Calculations on LiTlO in R-3m with MACE-MPA-0+D3(BJ) (machine-learned potential) (remark: without LO-TO splitting) yield a highest zone-center phonon frequency of 501 cm⁻¹.
Calculations on Ti4CN3 in Cmmm with DFT-r2SCAN yield a resistivity at 300 K of 16.5 μΩ cm.
Calculations on SnTiGe2Te2 in P4mm (+2.4% uniaxial strain along [001]) with DFT-HSE06 (remark: without LO-TO splitting) yield a highest zone-center phonon frequency of 223 cm⁻¹.
With DFT-PBEsol, we obtain for InGa3AlSb5 in R3m (+1% biaxial strain in the (0001) plane) (remark: without LO-TO splitting) a highest zone-center phonon frequency of 312 cm⁻¹.